Computed values

| formula | space group | system | theory | remark | isotropic hyperfine coupling constant of ⁶⁷Zn [MHz] | b(⁶⁷Zn) (hyperfine convention A∥ = a + 2b) [MHz] |
|---|---|---|---|---|---|---|
| wurtzite AlN | P63mc | complex formed by a Zn dopant on an Al site and a H interstitial, charge +1, spin 1/2, about Cs symmetry, nucleus: Zn with 1 H at 1.85 Å, 3 N at 1.89 to 2.04 Å and 2 Al at 2.62 to 2.63 Å, part of the defect, 2.04 Å from the atom with the most spin | PBEsol on HSE06 geometries | the isotropic part lacks core polarization | -28.3 | 6.61 |